crystal  space group  method  CIE L*  colour parameter a*  b* value  CIELAB chroma
YV2Ge2  I4/mmm  r²SCAN  77  0.00  5  5
Pd4AuSe8  F-43m  r²SCAN  78  -1  3  3
Pd3Pt4Al2  C2/m  r²SCAN  84  -1  4  4
Ca2Au15Sb2  R-3m  r²SCAN  82  2  7  7